Simulation summary

amorphous InGaZnO₄ (a-InGaZnO₄), O atom (neighbours Ga at 1.86 Å (which has 4 O), Zn at 2.03 Å (5 O), Zn at 2.05 Å (4 O), In at 2.21 Å (5 O); 2.35 Å from the defect) at interstitial H (charge -1; as H on metal; nearest metals Zn at 1.7 Å, In at 1.8 Å, Zn at 2.8 Å, In at 2.8 Å and Ga at 2.9 Å) by r2SCAN ΔSCF (remark: not checked against measurements; a learned potential made the glass; usually not the lowest form at this charge; without the cell's charged background, about 0.2 eV higher per unit of positive charge) -> core-level O 1s binding-energy shift (relative to its element's mean in the defect-free film) 0.21 eV